DFT results

Compound  Symmetry  Case  expt.  Method  Remark  Result
NH₂/H-terminated Si(100)-(2×1) (one of each per dimer, all NH₂ on the same side of the dimer row)  -  band of the rock of NH2 bonded to Hf and Si (one mode per cell) at the reacting site after the step N-H* + HfCl4 → N-HfCl3* + HCl, 1.2 nm² cell  -  rev-vdW-DF2  the product may have lower forms  band position (harmonic approximation) 561 cm^-1
subsurface interstitial H in stepped Mo(321)  -  the most weakly bound atom of an adsorbed layer of 14.4 H atoms/nm² (8 per cell), with the others left on the surface, most stable site 2.15 to 4.3 Å deep  -  rev-vdW-DF2  -  signed vertical distance of H above the clean slab's top atoms -4.85 Å; closest hydrogen–molybdenum contact distance 1.84 Å; distance between H and its nearest H neighbour in the adsorbed layer 5.18 Å; Bader charge on H -0.48 e
TaSi2  P6222  Mg on Ta's site  -  RPBE on r2SCAN geometries  not checked against measurements  defect formation energy of dissolved Mg, chemical potentials fixed by bulk Mg and bulk Ta 2.53 eV
the reaction NbCl5* + H* → NbCl4* + HCl* on Si-terminated NbSi2(10-12)  -  -  -  harmonic transition-state theory on optB88-vdW//rev-vdW-DF2  the same calculation in rev-vdW-DF2 missed its lab check on barriers; a lower path, on which other bonds change too, may exist  200 °C forward rate constant per site at unit coverages, log10(k/s⁻¹) -7.7; 300 °C forward rate constant per site at unit coverages, log10(k/s⁻¹) -3.9; 400 °C forward rate constant per site at unit coverages, log10(k/s⁻¹) -1.3; base-10 logarithm of the per-site reverse rate constant in s⁻¹ at 300 °C and unit coverages 2.6
α-cristobalite SiO2(101) with 4.9 single silanols per nm²  -  adsorbed product of the step O-H* + SiH(NMe2)3 → O-Si(NMe2)3* + H2, coverage 0.61 per nm²  -  r2SCAN on r2SCAN+rVV10 geometries  the product may have lower forms  adsorbate-induced vacuum level shift relative to the adsorbate-free surface -0.57 eV
the gas-phase reaction AlH2(iPr-amd) → AlH(iPr-amd) + H  -  iPr-amd: N,N'-diisopropylacetamidinate  -  ωB97M(2)//PBE0-D3(BJ)  not checked against measurements  heat of reaction, ΔH, at 298 K 368.5 kJ/mol
borophosphosilicate glass (Si₂₈B₆P₄O₇₅, B:P:Si = 3:2:14)  -  reaction P-O + NH3 → P-NH2 + H-O of one molecule with one P-O bond, lowest found in a search over such bonds  -  r2SCAN on r2SCAN+rVV10 geometries  barely checked against measurements; the glass is a bond-switching model; probably about 0.2 eV too low, to judge by coupled cluster on molecules  saddle-point energy (isolated molecule + pristine glass taken as zero) 1.21 eV
bare (111) surface of cubic bixbyite In₂O₃  -  surface In atom (bonded to 5 O, and to Cl of the adsorbate; 0.9 Å below the adsorbate-free surface's top heavy atom; one of 2 alike) beside reacted MoO2Cl2 (split into ClMoO2 (on In and O) and Cl (on In)), coverage 0.56 per nm²  -  r2SCAN on r2SCAN+rVV10 geometries  other products may be lower  In Bader charge (ground state) 1.89 e; Bader charge of In with the core hole (hole charge included) 2.32 e; max–min spread in initial-state In 3d5/2 chemical shifts among like atoms 0.24 eV
CaIn  Pm-3m  -  a = 3.856 Å (CsCl type)  GGA-PBEsol  the lattice has imaginary phonons at 295 K in one or more functionals  lattice parameter a 3.795 Å
amorphous indium gallium zinc oxide with an atomic ratio of In:Ga:Zn = 1:3:6  -  metal with a share of the trapped electrons at interstitial H (charge -1; with two electrons trapped on metals)  -  r²SCAN  such values missed their lab check, which had only other elements; a learned potential made the glass; some sites may ionize in a larger cell; some sites include a lasting rearrangement of the glass; most sites are probably less stable than at charge +1  average absolute ¹¹⁵In quadrupole coupling constant C_Q over 11 sites occupied by In 273 MHz; smallest absolute ¹¹⁵In quadrupole coupling constant C_Q among 11 sites where the atom is In 82 MHz; ¹¹⁵In quadrupole coupling e²qQ/h (C_Q), largest magnitude among 11 sites occupied by In 437 MHz; 1σ spread in the magnitude of C_Q(¹¹⁵In) across 11 In sites 108 MHz
Rh + Ta system (two neutral atoms in free space)  -  lowest electronic state found, head-on collision, by centre-of-mass energy  -  scalar-relativistic CCSD(T)  not checked against measurements; lacks spin-orbit coupling, which matters here  turning-point distance for a collision energy of 1 eV 1.667 Å; turning-point distance for a collision energy of 3 eV 1.624 Å; turning-point distance for a collision energy of 10 eV 1.520 Å; turning-point distance for a collision energy of 30 eV 1.367 Å
interstitial molecular O₂ in amorphous In-Ga-Zn-O with In:Ga:Zn of 2:1:2  -  at a site beside a void where it rests at charge 0 as a triplet O2 molecule, with O bonded to no metal, and O bonded to Zn at 2.32 Å  -  HSE06 (relaxed in HSE06)  a learned potential made the glass; not checked against measurements, and a related check on crystals missed; one site in one model; includes a lasting rearrangement of the glass  Ec − ε(0/-) 0.72 eV; Ec − ε(-/2-) 0.61 eV
CBr⁺ formation from gas-phase CClBr (e⁻ + CClBr → CBr⁺ + Cl + 2e⁻)  -  -  -  r2SCAN-D4//ωB97X-D3(BJ)  -  0 K thermochemical threshold energy 12.36 eV
wurtzite-structure AlN with an overall cation-site B fraction of 8.33% and the dopants placed only in every other basal plane  -  stress-free, Al44B4N48 cell  -  r2SCAN+rVV10  -  stiffened longitudinal acoustic velocity along c 11.33 km/s
gas-phase dissociative electron attachment e⁻ + HfH(NMe2) → HfH⁻ + NMe2  -  -  -  r2SCAN-D4//ωB97X-D3(BJ)  not checked against measurements; the spin-orbit correction may lower a closed shell slightly too much  0 K thermochemical threshold energy 3.50 eV
Cl⁻ production by DEA to gas-phase HfCl(NH₂)₃ with Hf(NH₂)₃ as the neutral fragment  -  -  -  r2SCAN-D4//ωB97X-D3(BJ)  not checked against measurements  0 K thermochemical threshold energy 1.90 eV
oxidative addition IrCl(CO)₃(g) + H₂O(g) → IrH(OH)Cl(CO)₃(g)  -  -  -  transition-state theory with Eckart tunneling on ωB97M-V//ωB97X-D3(BJ)  this method missed its lab check on rates; may be far slower at low pressure  log10 of the high-pressure-limit rate constant (cm³ molecule⁻¹ s⁻¹) at 100 °C -38.7; log10 of the high-pressure-limit rate constant (cm³ molecule⁻¹ s⁻¹) at 200 °C -33.5; log10 of the high-pressure-limit rate constant (cm³ molecule⁻¹ s⁻¹) at 300 °C -29.9; log10 of the high-pressure-limit rate constant (cm³ molecule⁻¹ s⁻¹) at 400 °C -27.4
reaction SiBr3I* → SiBr3* + I* on Si-terminated ZrSi2(021) (axes c < a < b)  -  -  -  optB88-vdW//rev-vdW-DF2  the same calculation in rev-vdW-DF2 missed its lab check; the saddle is mainly another motion than the bond's breaking  forward activation barrier from the adsorbed reactant 0.08 eV; apparent activation barrier, referenced to the gas-phase reactant -0.78 eV
the reaction WOBr* → WO* + Br* on W(110)  -  -  -  harmonic transition-state theory on rev-vdW-DF2  this method missed its lab check on barriers  log10 of the rate constant of the forward reaction in s⁻¹ at 200 °C 6.8; log10 of the rate constant of the forward reaction in s⁻¹ at 300 °C 7.8; log10 of the rate constant of the forward reaction in s⁻¹ at 400 °C 8.5; base-10 logarithm of the per-site reverse rate constant in s⁻¹ at 300 °C and unit coverages 12.0
amorphous AlOF  -  ligand transfer F* + BCl3 → Cl* + BFCl2, which hands Cl to a top Al atom (originally bonded to 4 F and 2 O), 1.39 nm² cell  -  RPBE//r2SCAN+rVV10  r2SCAN+rVV10 missed its lab check on barriers; a lower path may exist; much of the barrier may be the way back from a partly reacted state; one site of one small amorphous model; the barrier may be largely the molecule's release from another site; the starting site has a lower form; this method's largest rise lies between other states  intrinsic activation energy (relative to the adsorbed reactant) 0.10 eV; energy of the transition state relative to the isolated reactants 0.80 eV; activation energy of the reverse reaction, measured from the adsorbed products 0.77 eV; max_(i<j) (Ej − Ei) along the reaction path, including desorption 0.96 eV
aqueous equilibrium [MoO2F2(OH)]⁻ + HF ⇌ [MoO2F3(H2O)]⁻  -  -  -  ωB97M-V/SMD//B3LYP-D4 with no outer waters  not checked against measurements, and ωB97M-V/SMD's mean absolute error on binding constants is 8.1 log units  log K value for the reaction at 25 °C 6.1; standard Gibbs energy of reaction (ΔrG°) at 25 °C -34.6 kJ/mol
amorphous Ga-Zn mixed oxide with a molar Ga-to-Zn ratio of 5:1  -  O atom (bonded to 3 Ga; to 3 Ga and 1 Zn without the defect; 2.51 Å from the defect) at an O vacancy holding one H (charge -1; as H on metal; the missing O was bonded to 3 Ga; nearest metals Ga at 1.3 Å, Ga at 2.0 Å, Ga at 2.4 Å, Ga at 3.0 Å and Ga at 3.5 Å)  -  LAK on r2SCAN geometries  such values missed their lab check; a learned potential made the glass; metals trap two of the electrons, and in HSE06 such forms are almost never as stable as charge +1  ¹⁷O NMR quadrupolar coupling parameter C_Q 4.95 MHz
reactant complex of the gas-phase ligand exchange Co(acac)2 + BH3 → CoH(acac) + BH2OC(CH3)(CHC(CH3)(O))  -  quartet; acac: acetylacetonate  -  PW6B95-D3(BJ)//ωB97X-D3(BJ)  not checked against measurements  enthalpy relative to the separated reactants at 298 K -93.0 kJ/mol
gaseous CuCl(OH)  -  name: chloro(hydroxo)copper  -  CCSD(T)//ωB97X-D3(BJ)  not checked against measurements; a ground state's spin is unsure  adiabatic ionisation energy 11.10 eV
the gas-phase reaction TaO(OiPr)3 → TaO(OiPr)2 + OiPr  -  -  -  r2SCAN-D4//PBE0-D3(BJ)  not checked against measurements  BDE at 298 K 474.7 kJ/mol
amorphous In-Ga mixed oxide with a molar In-to-Ga ratio of 1:2  -  12 non-hydroxyl O atoms (those within 4 Å of the defect) at interstitial H (charge +1; as a hydroxyl; nearest metals Ga at 2.4 Å, In at 2.5 Å, Ga at 2.6 Å, In at 2.7 Å and Ga at 2.8 Å)  -  r²SCAN  not checked against measurements; a learned potential made the glass; without the cell's charged background, about 0.2 eV higher per unit of positive charge  site-averaged initial-state O 1s CLBE shift relative to the same sites without the defect 0.07 eV
fivefold-coordinated site on ScF₃(100)  -  reaction Sc* + 3 F* + 2 Hacac(g) → Sc vacancy + ScF(acac)2(g) + 2 HF(g) at a top Sc atom (originally bonded to 5 F), 1.62 nm² cell  -  r2SCAN+rVV10  this method missed its lab check on which materials etch; the vacancy's form may be peculiar to r2SCAN+rVV10  overall reaction energy per atom removed 4.21 eV
LaCl₃ surface with (101̄0) orientation  -  reaction La(acac)3* → La vacancy + La(acac)3(g) at a top La atom (originally bonded to 8 Cl), 1.96 nm² cell  -  r2SCAN+rVV10  not checked against measurements  E_des(etch product) 4.37 eV
amorphous Ga-Zn oxide (Ga:Zn = 2:1)  -  O atom (bonded to 2 Ga and 1 Zn; 3.80 Å from the defect) at an O vacancy (charge +2; the missing O was bonded to 3 Ga; nearest metals Ga at 2.2 Å, Ga at 2.2 Å, Ga at 2.8 Å, Ga at 3.3 Å and Zn at 3.4 Å)  -  LAK on r2SCAN geometries  such values missed their lab check; a learned potential made the glass; includes a lasting rearrangement of the glass; the sign means little, as η is near 1  ¹⁷O NMR quadrupolar coupling parameter C_Q -4.24 MHz
gas-phase dissociative ionization e⁻ + Mg(OH)(OEt) → Mg(OH)⁺ + OEt + 2 e⁻  -  -  -  PBE0-D3(BJ)//ωB97X-D3(BJ)  not checked against measurements; a structure keeps a stray imaginary mode  0 K thermochemical threshold energy 11.28 eV
amorphous In-Zn oxide (In:Zn = 1:3)  -  O atom (neighbours Zn at 2.02 Å (which has 4 O), Zn at 2.03 Å (4 O), Zn at 2.10 Å (4 O), Zn at 2.14 Å (4 O), Zn at 2.29 Å (5 O); H at 2.13 Å; 2.13 Å from the defect) at interstitial H (charge 0; as H on metal; nearest metals Zn at 1.7 Å, Zn at 2.0 Å, Zn at 2.0 Å, Zn at 2.7 Å and Zn at 3.1 Å)  -  r²SCAN  a learned potential made the glass; the structure isn't a minimum in HSE06; this form is never the stable one in HSE06  s-projected atomic spin population (PAW sphere) 0.005 electrons; p-orbital spin population in the atom's PAW sphere 0.149 electrons
hexagonal La₂O₃  -  point defect Si_La, charge +1  -  r²SCAN  such values missed their lab check  initial-state contribution to the O 1s XPS binding-energy shift from the pristine crystal, averaged over 2 atoms 1.6 Å from the defect centre 0.59 eV; initial-state O 1s core-level binding-energy shift relative to the perfect crystal (single atom 1.7 Å from the defect center, lower value of the 2 inequivalent sites at that distance) 0.59 eV; initial-state ΔEB(O 1s) w.r.t. perfect crystal (one atom at r = 1.7 Å from defect center, higher-valued of 2 site types at this r) 0.78 eV; initial-state O 1s BE shift vs. pristine bulk (one atom, 3.6 Å from defect center) -0.29 eV; initial-state contribution to the O 1s XPS binding-energy shift from the pristine crystal, averaged over 2 atoms 3.7 Å from the defect centre -0.28 eV